First-principles data

When rocksalt hafnium nitride is calculated with MACE-MPA-0 (machine-learned potential), the bulk modulus B_0 is 283 GPa. As measured, it has a bulk modulus of 306 GPa (rock salt, from single-crystal elastic constants).

When Ga1 In5 P6 (P31m, No. 157) is calculated with GGA-PBEsol (remark: without LO-TO splitting), the highest-frequency Γ mode without LO–TO splitting is 348 cm^-1.

We ran GGA-PBEsol on As3 Ga1 In2 (I-4m2, No. 119) and found that its a-axis length is 4.204 Å, its unit cell dimension c is 17.88 Å, its density ρ is 5.507 g/cc and its mean distance to the closest neighbouring atom is 2.555 Å.

We ran PBE+D3(BJ) on indium monosulfide (InS) (P63/mmc, No. 194) and found that its hole eff. mass (directional harmonic avg.) is 0.257 m_0, its VRH shear modulus G is 16.06 GPa, its VRH Young's modulus is 40.85 GPa, its elastic stiffness c11 is 73.15 GPa and its elastic stiffness c12 is 24.65 GPa.